Calculated properties

1. alpha-LiAlO₂: DFT-PBEsol electron band mass 0.54 m₀
2. orthorhombic GeSc₂SeTe₃ in Imm2, orthorhombic: DFT-PBE electron band mass 0.47 m₀
3. Ga7P4As3 in R3m: DFT-PBE electron band mass 0.06 m₀
4. tetragonal Sr₂AlNbO₆ in P4/mmm, tetragonal: DFT (LDA) electron band mass 0.39 m₀
5. trigonal BeCd₃S₂Se₂ in P3m1, trigonal: revPBE electron band mass 0.14 m₀
6. GaAlPSb in Pmm2: DFT-r2SCAN electron band mass 0.16 m₀
7. LaLuAl2O6 in I-42m, +1% uniaxial strain along [110]: r2SCAN+rVV10 electron band mass 0.71 m₀
8. γ-Ge₃N₄: DFT-PBEsol electron band mass 0.39 m₀
9. rhombohedral BaSnF₆ in R3̄, rhombohedral, +1.5% (0001) biaxial strain: DFT-r2SCAN electron band mass 0.64 m₀
10. hexagonal Rb₅CuSe₃ in P6̄2m, hexagonal, +1% (112̄0) biaxial strain: DFT-PBE electron band mass 0.22 m₀
11. orthorhombic Cd₃MnTe₄ in Pmm2, orthorhombic, (001) in-plane biaxial strain of +4.5%, no out-of-plane cell relaxation: DFT (LDA) electron band mass 0.08 m₀
12. CuAlGeSe4 in I-4, +2% biaxial strain in the (100) plane: vdW-DF-C09 (remark: doubtful) electron band mass 0.15 m₀
13. tetragonal Pb₂ZrSnO₆ in P4/mmm, tetragonal, at a pressure of 2.5 GPa: DFT-PBE electron band mass 0.29 m₀
14. tetragonal KCuO in I4/mmm, tetragonal: DFT-PBEsol electron band mass 0.54 m₀
15. rhombohedral Ag₂VNbO₆ in R3, rhombohedral, in the unit cell of Ag₂TaNbO₆: optB88-vdW (remark: doubtful) electron band mass 1.79 m₀
16. trigonal GeSi₃ in P3m1, trigonal, -1.5% (0001) biaxial strain: DFT-r2SCAN (remark: doubtful) electron band mass 0.24 m₀
17. trigonal TiSn₃S₃Se₅ in P3m1, trigonal, (0001) in-plane biaxial strain of +1%, no out-of-plane cell relaxation: vdW-DF-cx (remark: doubtful: the gap is so narrow that the bands may be inverted) electron band mass 0.74 m₀
18. orthorhombic MgSiN₂, +1.6% (001) biaxial strain: PBEsol+D3 electron band mass 0.33 m₀
19. rhombohedral Sr₃MgPtO₆ in R3̄c, rhombohedral: GLLB-SC (remark: doubtful) electron band mass 6.43 m₀
20. AlGaSbAs in Cm: DFT-r2SCAN (remark: doubtful: the gap is so narrow that the bands may be inverted) electron band mass 0.07 m₀
21. tetragonal Sr₂BiNbO₆ in I4/m, tetragonal: DFT-PBE electron band mass 0.58 m₀
22. Sn7ZnO8 in Cm, -2% uniaxial strain along [100]: rev-vdW-DF2 electron band mass 0.46 m₀
23. cubic perovskite BaTiO₃, -3.6% [110] uniaxial strain, lateral dimensions fixed: DFT-r2SCAN electron band mass 0.61 m₀ [lab value: BaTiO3 (P4mm): electron mass 6.5 m_e (n-type)]
24. tetragonal CuInGeS₄ in I4̄, tetragonal, +2.4% (001) biaxial strain: DFT-PBEsol electron band mass 0.18 m₀